Simulation summary

[DFT-PBEsol] WC-type hafnium monosulfide (112̄0), t_film = 8.4 Å: work function φ = 3.68 eV
[r2SCAN+D3(BJ)] TaSn3S4Se4 (P2/m), Te substituting for S (next to 2 Sn and 1 Ta), 1 in 8: electronic density of states near the Fermi level (within about 0.4 eV) = 0.189 states/eV per atom
[DFT-r2SCAN] GaAl₅P₆ (P4̄m2), neutral Ga on the Al site (site 3 of 3), vs. pure elements, 48 atoms/cell: defect formation enthalpy ΔHf = 0.45 eV
[DFT-PBEsol] Heusler MnCo₂Ge, Cr substitutional on Ge, 1/8 substitution: electronic density of states near the Fermi level (within about 0.4 eV) = 0.477 states/eV per atom, spin polarization near the Fermi level = 67.92 %, total spin moment ms of the cell = 42 μB, largest atomic spin magnetic moment = 3.060 μB